Crystal, Space group, Case, Theory, Remark, Result, measured
ZnMg5O6, "P4/mmm, No. 123", -, revTPSS, doubtful: it includes the strain energy of another functional's geometry, heat of formation -2.56 eV/atom, -
HgCu2SiS4, "Pc, No. 7", -, HSE, -, a 6.303 Å; lattice parameter b 6.604 Å; cell length c 9.815 Å; crystal density 5.122 g/cm³; mean NN distance 2.234 Å; angle β between the conventional lattice vectors a and c 129.8 deg, "HgCu2SiS4 (orthorhombic, Pmn21): density = 5.2271 g/cm³ (X-ray density)"
TaPbO3, "Pm-3m, No. 221", -, TPSS, -, heat of formation -2.09 eV/atom, -
In4SbPBi2, "I-4, No. 82", -, vdW-DF3-opt2, -, atomic volume 34.2 Å³ per atom, -
SrAl2Te4, I422, -1.5% biaxial strain in the (001) plane, GGA-PBEsol, -, static dielectric constant 12.4, -
BiMg2S, "R-3m, No. 166", -, SevenNet-l3i5 (machine-learned potential), -, heat of formation -0.70 eV/atom, -
GaInS2Te, "Cc, No. 9", -, vdW-DF-cx, -, atomic volume 27.3 Å³ per atom, -
AlGaSbBi, I212121, -, MACE-MPA-0 (machine-learned potential), -, transverse acoustic velocity vT in polycrystalline form 1.929 km s⁻¹; elastic-constant Debye temperature TD 203.7 K, -
sodium tetraselenophosphate, "Pmn2_1, No. 31", -, HSEsol, -, computed bandgap energy 2.87 eV, -
AgSrSi3, "I4mm, No. 107", +2.4% biaxial strain parallel to (110), r²SCAN, -, lattice strain Δd/d0 of the (110) planes -2.011 %, -
barium hafnium sulfide, "C2/m, No. 12", -, r²SCAN+SOC, -, electron effective mass 0.32 m_e, -
CdSc2O4, "R3m, No. 160", -, r²SCAN-L, -, electron effective mass 0.50 m_e, -
Hg2AgBS4, "I-4, No. 82", -, GGA-PBEsol, -, Voigt–Reuss–Hill shear modulus 22.38 GPa; VRH Young's modulus 61.14 GPa; elastic stiffness coefficient c11 97.09 GPa; elastic stiffness coefficient c12 65.95 GPa; elastic stiffness coefficient c13 65.84 GPa, -
Hf2Sn, I4/mmm, -, PET-OMat-S (machine-learned potential), -, atomic volume 22.0 Å³ per atom, -
AgCuHgGeSe4, I-4, -, GGA-PBEsol, -, heat of formation -0.20 eV/atom, -
Pd2PtHf, "P4/mmm, No. 123", -, GGA-PBEsol, -, "ρ0λ averaged over transport directions 58.42 10⁻¹⁶ Ω m²; bulk resistivity × MFP, basal plane 58.26 10⁻¹⁶ Ω m²; ρλ along the c-axis 58.73 10⁻¹⁶ Ω m²; Hill-averaged Poisson ratio 0.298; isotropic aggregate VP 4.802 km s⁻¹; transverse acoustic velocity vT in polycrystalline form 2.577 km s⁻¹", -